DFT results

Mg2LuNbO6 (R3) by r2SCAN -> static dielectric constant 17.1
TeSe3O12 (P2, no. 3), under +1.5% shear between [001] and [010] by r2SCAN -> static dielectric constant 12.7
CsScSe2 (P-3m1) by PBEsol -> static dielectric constant 16.4
RbScMgBr6 (P312) by PBEsol -> static dielectric constant 6.8
Ga2BP3 (Cmc2_1, no. 36), [010] axis strained uniaxially by -0.75% by r2SCAN -> static dielectric constant 11.0
ordered Ga0.75Al0.25P (I-42m, no. 121) by r2SCAN -> static dielectric constant 10.9
Ca3BPO3 (P6_3/mmc, no. 194) by PBEsol -> static dielectric constant 14.8
CsKPdI2Cl2 (P2/m) by PBEsol (remark: doubtful) -> static dielectric constant 6.7
MgCdSSe (P3m1, no. 156), +3% equibiaxial strain in (0001), other strain components zero by r2SCAN -> static dielectric constant 8.5
FrLuTe2 (P6_3/mmc, no. 194) by r2SCAN -> static dielectric constant 12.0
ordered Ga0.2Al0.8P (I-4m2, no. 119) by PBEsol -> static dielectric constant 10.9
ZnCd3S3Se (P3m1), at 1 GPa by r2SCAN+D4 (remark: doubtful) -> static dielectric constant 9.0